MS-PBEl gives cubic ZnS (+2% equibiaxial strain in (110)) an energy relative to the unstrained cell of 8.582 meV/atom and a mean in-plane stress, positive in tension of 3.185 GPa. PET-MAD-S 1.6 (machine-learned potential) predicts that Rh₂Cu₃ [R3̄m, #166] (+0.5% equibiaxial strain in (0001)) has an energy relative to the unstrained cell of 0.605 meV/atom and a mean in-plane stress, positive in tension of 1.516 GPa. CHGNet 0.3.0 (machine-learned potential) predicts that Pb₂SeTe [R3̄m, #166] (-1.5% equibiaxial strain in (0001)) has an energy relative to the unstrained cell of 0.780 meV/atom and a mean in-plane stress, positive in tension of -0.262 GPa. vdW-DF predicts that Ca2SnF8 [C2/m] (+2.25% shear strain between [010] and [001]) has an energy relative to the unstrained cell of 0.256 meV/atom and a shear stress of 0.241 GPa. DFT (LDA) gives beta-InSe [P63/mmc] (+1% uniaxial strain along [1-100]) an energy relative to the unstrained cell of 0.392 meV/atom and a uniaxial stress, positive in tension of 0.604 GPa. DFT-PBEsol predicts that InAl4P4Sb [R3m] (-3% uniaxial strain along [11-20]) has an energy relative to the unstrained cell of 6.578 meV/atom and a uniaxial stress, positive in tension of -2.896 GPa. CHGNet 0.3.0 (machine-learned potential) predicts that AlBN₂ [Pmc2₁, #26] (+0.5% equibiaxial strain in (001)) has an energy relative to the unstrained cell of 0.575 meV/atom and a mean in-plane stress, positive in tension of 2.016 GPa. DFT-PBEsol gives MgHgZn₂S₄ [R3m, #160] (+2.4% (0001) biaxial strain, out-of-plane dimension fixed) an energy relative to the unstrained cell of 10.95 meV/atom and a mean in-plane stress, positive in tension of 3.242 GPa. PET-OMat-S (machine-learned potential) gives Zr₂TiAu [P4/mmm, #123] (+1.6% equibiaxial strain in (100)) an energy relative to the unstrained cell of 5.830 meV/atom and a mean in-plane stress, positive in tension of 2.874 GPa. DFT-PBEsol gives Rb₂PdF₃Cl [Amm2, #38] (+2.25% [001]/[010] shear strain) an energy relative to the unstrained cell of 0.452 meV/atom and a shear stress of 0.289 GPa. MS-B86bl gives BaAg₂SiSe₄ [I4̄2m, #121] (+1.5% (001) biaxial strain, out-of-plane dimension fixed) an energy relative to the unstrained cell of 3.834 meV/atom and a mean in-plane stress, positive in tension of 1.510 GPa. DFT (LDA) gives BeCN2 [I-4m2] (+2% uniaxial strain along [001], other dimensions held) an energy relative to the unstrained cell of 5.089 meV/atom and a uniaxial stress, positive in tension of 9.719 GPa. DFT-PBEsol predicts that Na₂Ga₂OSe₃ [C2, #5] (uniaxial strain ∥ [010]: +0.5%) has an energy relative to the unstrained cell of 0.069 meV/atom and a uniaxial stress, positive in tension of 0.202 GPa. PET-MAD-S 1.6 (machine-learned potential) gives zincblende MgSe [F4̄3m, #216] (+1.5% equibiaxial strain in (111)) an energy relative to the unstrained cell of 3.361 meV/atom and a mean in-plane stress, positive in tension of 1.325 GPa. PET-MAD-S 1.6+D3(BJ) (machine-learned potential) gives InSiS₃ [P3̄1m, #162] (-1% equibiaxial strain in (0001)) an energy relative to the unstrained cell of 2.129 meV/atom and a mean in-plane stress, positive in tension of -1.606 GPa. PET-OMat-S (machine-learned potential) predicts that δ-WN [P-6m2] (+1.8% shear strain between [1-100] and [11-20]) has an energy relative to the unstrained cell of 2.491 meV/atom and a shear stress of 3.909 GPa.